Computed values

(101)-oriented α-cristobalite SiO2 with a single-silanol surface concentration of 4.9 × 10¹⁴ cm⁻², C atom (in C9H22O4V; bonded to H, O and 2 C; one of 3 alike) of the adsorbed product of the step O-H* + VO(OiPr)3 → O-V(OH)(OiPr)3*, areal coverage of 0.61 per square nanometer | r2SCAN ΔSCF on r2SCAN+rVV10 geometries (remark: its lab check passed, but had no case like this; the product may have lower forms) | C 1s core-level binding energy (CLBE, from the surface's pre-adsorption vacuum level, aligned to one measured peak) 291.97 eV
hydroxylated monoclinic ZrO2 (-111) facet with 4.5 μ-OH groups per nm², C atom (bonded to H, 2 C and Zr; one of 2 alike) of intact adsorbed ZrCp(NMe2)3, areal coverage of 0.75 per square nanometer | r2SCAN ΔSCF on r2SCAN+rVV10 geometries (remark: its lab check passed, but had no case like this; partly dissociated, with a bond stretched by over 18%; a bond of the surface opens) | C 1s core-level binding energy (CLBE, from the surface's pre-adsorption vacuum level, aligned to one measured peak) 288.28 eV
clean Rh(111), C atom (bonded to H, 2 C and Co; one of 3 alike) of intact adsorbed CoCp2, areal coverage of 1.01 per square nanometer | PBEsol ΔSCF on r2SCAN+rVV10 geometries (remark: its lab check passed, but had no case like this; partly dissociated, with a bond stretched by over 18%; includes a rearrangement of the slab) | C 1s core-level binding energy relative to EF (calibrated against one experimental peak) 284.43 eV
bare hexagonal La2O3(0001), C atom (bonded to H, 2 C and Hf; one of 5 alike) of intact adsorbed HfCp(NMe2)3, coverage 0.83 per nm² | PBEsol ΔSCF on r2SCAN+rVV10 geometries (remark: its lab check passed, but had no case like this; a little less sure, as it converged slowly) | C 1s core-level binding energy (CLBE, from the surface's pre-adsorption vacuum level, aligned to one measured peak) 288.98 eV